Calculated properties

With DFT-r2SCAN, we obtain for Ti2TaZrSi4 in Pmmm, No. 47 (at 6 gigapascals) a D(E) averaged from about 0.2 eV below to about 0.2 eV above E_F of 0.477 states/eV per atom.

With PBE+D3(BJ), we obtain for HgLi4GeO4 in C2/m, No. 12 a D(E) averaged from about 0.2 eV below to about 0.2 eV above E_F of 0.164 states/eV per atom.

Calculations on body-centered cubic Ag with DFT-r2SCAN yield a D(E) averaged from about 0.2 eV below to about 0.2 eV above E_F of 0.271 states/eV per atom, an average Fermi velocity of 14.41 10⁵ m/s, a single-crystal elastic constant C11 of 95.17 GPa, a single-crystal elastic constant C12 of 104.6 GPa and a single-crystal elastic constant C44 of 56.89 GPa.

With DFT-r2SCAN, we obtain for WC-type MoN in P-6m2, No. 187 (uniaxial strain ∥ [1-100]: -2%) a D(E) averaged from about 0.2 eV below to about 0.2 eV above E_F of 0.532 states/eV per atom, an average Fermi velocity of 6.491 10⁵ m/s, an energy relative to the unstrained structure of 7.085 meV per atom and a longitudinal stress in uniaxial tension (+) or compression (−) of -11.16 GPa.

With PBE+SOC, we obtain for Hf4C3N in R-3m, No. 166 (biaxial ε_∥ = +1%, (0001) plane) a D(E) averaged from about 0.2 eV below to about 0.2 eV above E_F of 0.146 states/eV per atom.

Calculations on PbGe in F-43m, No. 216 with RPBE yield a D(E) averaged from about 0.2 eV below to about 0.2 eV above E_F of 0.213 states/eV per atom and an average Fermi velocity of 7.530 10⁵ m/s.

Calculations on Hg7Mo in Fm-3m, No. 225 with DFT-PBEsol (remark: doubtful) yield a D(E) averaged from about 0.2 eV below to about 0.2 eV above E_F of 0.281 states/eV per atom.

With r2SCAN+rVV10, we obtain for Pt3Se4Te2 in C2/m, No. 12 (at 1.5 gigapascals) (remark: doubtful) a D(E) averaged from about 0.2 eV below to about 0.2 eV above E_F of 0.271 states/eV per atom.

With revPBE, we obtain for Au5Ba in P6/mmm, No. 191 a D(E) averaged from about 0.2 eV below to about 0.2 eV above E_F of 0.445 states/eV per atom.

Calculations on TlInSSe in P4/mmm (at 0.5 GPa) with DFT-PBEsol yield a D(E) averaged from about 0.2 eV below to about 0.2 eV above E_F of 0.473 states/eV per atom and an average Fermi velocity of 7.590 10⁵ m/s.

Calculations on Sn2CuAu in P-3m1, No. 164 (biaxial ε_∥ = +1.6%, (0001) plane) with DFT (LDA) yield a D(E) averaged from about 0.2 eV below to about 0.2 eV above E_F of 0.314 states/eV per atom, an average Fermi velocity of 11.64 10⁵ m/s, an energy relative to the unstrained structure of 5.694 meV per atom and an average of the two in-plane principal stresses (tension taken as positive) of 2.734 GPa.

Calculations on Hf5CN4 in R-3m, No. 166 (biaxial ε_∥ = +3%, (0001) plane) with DFT-PBEsol yield a D(E) averaged from about 0.2 eV below to about 0.2 eV above E_F of 0.303 states/eV per atom.

Calculations on SnCu2Au in Amm2, No. 38 with PW91 yield a D(E) averaged from about 0.2 eV below to about 0.2 eV above E_F of 0.290 states/eV per atom.

Calculations on Sn2Cu2Ag2Au3 in P3m1, No. 156 with DFT-PBE yield a D(E) averaged from about 0.2 eV below to about 0.2 eV above E_F of 0.260 states/eV per atom.

With revPBE, we obtain for HfTi3CP3 in R3m, No. 160 a D(E) averaged from about 0.2 eV below to about 0.2 eV above E_F of 0.490 states/eV per atom.

With DFT-r2SCAN, we obtain for Ni2Pd4Ge2Si in Pm a D(E) averaged from about 0.2 eV below to about 0.2 eV above E_F of 0.238 states/eV per atom.

With DFT-PBE, we obtain for CuW2O6 in Fm-3m a D(E) averaged from about 0.2 eV below to about 0.2 eV above E_F of 0.171 states/eV per atom.

Calculations on ordered Co2Hf0.5Zr0.5Si2 in C2/m, No. 12 (uniaxially strained by +3% along [100], zero transverse strain) with DFT-PBEsol yield a D(E) averaged from about 0.2 eV below to about 0.2 eV above E_F of 0.522 states/eV per atom, an energy relative to the unstrained structure of 12.29 meV per atom and a longitudinal stress in uniaxial tension (+) or compression (−) of 9.851 GPa.

With WC, we obtain for AgFeO2 in R-3m (+4.5% uniaxial strain along [1-100], other dimensions held) a D(E) averaged from about 0.2 eV below to about 0.2 eV above E_F of 0.780 states/eV per atom, an average Fermi velocity of 1.307 10⁵ m/s, a spin polarisation near the Fermi level of -89.27 % and a maximum local spin moment of 0.994 μB.

Calculations on Al7Zn in P4/mmm, No. 123 with WC yield a D(E) averaged from about 0.2 eV below to about 0.2 eV above E_F of 0.381 states/eV per atom.

Calculations on FeMoTi2 in P2/m, No. 10 with DFT-PBE yield a D(E) averaged from about 0.2 eV below to about 0.2 eV above E_F of 1.124 states/eV per atom, an average Fermi velocity of 3.107 10⁵ m/s, a spin polarisation near the Fermi level of -2.00 % and a maximum local spin moment of 0.939 μB.

Calculations on AuCu3-type In3Sc in Pm-3m, No. 221 with DFT-PBEsol yield a D(E) averaged from about 0.2 eV below to about 0.2 eV above E_F of 0.491 states/eV per atom.

With DFT-r2SCAN, we obtain for CuNiCo in Fmm2, No. 42 a D(E) averaged from about 0.2 eV below to about 0.2 eV above E_F of 0.832 states/eV per atom, an average Fermi velocity of 3.695 10⁵ m/s, a spin polarisation near the Fermi level of -64.90 % and a maximum local spin moment of 2.043 μB.

Calculations on ordered Hf0.4Zr0.4Ti0.2N in Immm, No. 71 (biaxial ε_∥ = -1%, (010) plane) with DFT-PBEsol yield a D(E) averaged from about 0.2 eV below to about 0.2 eV above E_F of 0.320 states/eV per atom, an energy relative to the unstrained structure of 4.864 meV per atom and an average of the two in-plane principal stresses (tension taken as positive) of -6.921 GPa.